Computed values

According to PBEsol ΔSCF on r2SCAN geometries, a Ti atom (bonded to 5 N at 2.07 to 2.14 Å; 2.2 Å from the defect's centre; 2.3 Å into the electrode from the electrode's outer plane that the polarization points away from) at an N vacancy (3.5 Å into the electrode from the electrode's outer plane that the polarization points towards) in a stack of orthorhombic Hf0.5Zr0.5O2 between TiN(111) electrodes (remark: atoms' shifts narrowly missed their lab check; one small model of the interface; the stack's own moments are left out) has a Ti 2p core-level shift (CLS) referenced to the same atom in the defect-free cell of -0.30 eV, a Ti 2p ΔBE, initial-state part (with defect minus without, same atom) of -0.34 eV and a final-state contribution to the Ti 2p core-level shift relative to the same atom without the defect of 0.04 eV.

According to r2SCAN ΔSCF, a Ti atom (bonded to 1 O at 2.05 Å and 5 N at 2.08 to 2.12 Å; bonded to the added O; 2.1 Å into the electrode from the electrode's outer plane) at O on N's site (in the electrode's outer plane) in a stack of TiN(001)/a-HfO2/TiN(001) stack (remark: atoms' shifts narrowly missed their lab check; one small model of the interface; the stack has a lower, rebuilt form) has a Ti 2p core-level shift (CLS) referenced to the same atom in the defect-free cell of 0.13 eV.